Calculated properties

| Formula | Space group | System | Functional | Remark | E_bind (> 0 attractive, < 0 repulsive) [eV] |
|---|---|---|---|---|---|
| Cu | No. 225 | Mo-B pair (Mo on Cu's site and interstitial B), 108-site supercell, pair separation 2.01 Å, 4 common host neighbors, B coordinated by 5 Cu | RPBE on rescaled r2SCAN geometries | not checked against measurements; the lone B has another site of nearly the same energy | 0.737 |